Calculated properties

Crystal; Symmetry; Method; Energy of mixing from KNbS3 and KTaS3 in the R3m structure [meV/atom]
ordered KTa₀.₅Nb₀.₅S₃; Pm, monoclinic; DFT-PBEsol; -0.282